Calculated properties

gaseous LaCp2Br, name: bromobis(cyclopentadienyl)lanthanum; PBE0-D3(BJ)//ωB97X-D3(BJ) (remark: not checked against measurements); vertical ionization energy 8.17 eV; AIE 7.91 eV; EA_vert 0.61 eV; AEA 0.74 eV; vertical detachment energy (VDE) of the anion 0.76 eV